Formula  Space group  Case  Functional  Remark  ⁴⁷Ti QCC [MHz]  Electric field gradient asymmetry parameter
polar orthorhombic HfO2  #29  Ti_Hf–Zr_Hf pair, charge -1, spin 1/2, about C1 symmetry, nucleus: Ti with 7 O at 2.03 to 2.39 Å, part of the defect and with the most spin  HSE06  not checked against measurements; the electron may be partly the host's own  59.0  0.76